We ran transition-state theory on r2SCAN+rVV10 on one adsorbed iron atom at a step with a triangular microfacet (B type) on the (111) surface of gold (remark: this method missed its lab check on barriers; only a scale, as the barrier is under 3 kT) and found that its terrace diffusion hop rate per path at 25 °C is 3.3e+11 s⁻¹, its terrace diffusion hop rate per path at 100 °C is 5e+11 s⁻¹, its terrace diffusion hop rate per path at 250 °C is 8.2e+11 s⁻¹ and its terrace diffusion hop rate per path at 400 °C is 1.1e+12 s⁻¹.